Computed values

Q: What does a mean-field microkinetic model on optB88-vdW//rev-vdW-DF2 (worse than guessing on published processes) give for thermal ALD of Cu on Cu(111) from [Cu(iPr-amd)]2, then (CH3)3CNH2 (doses: 10 Pa for 2 s then 100 Pa for 10 s, with 5 s purges, iPr-amd: N,N'-diisopropylacetamidinate) (remark: this model missed its lab check; the precursor already loosens a ligand as it lands; the model has no sink for the precursor's carbon, so any that stays limits growth; unlimited, CVD-like growth from an endless supply of gas, with solid C favoured)?
A: The net Cu gain per ALD cycle at a substrate temperature of 400 °C is 55000 atoms/nm².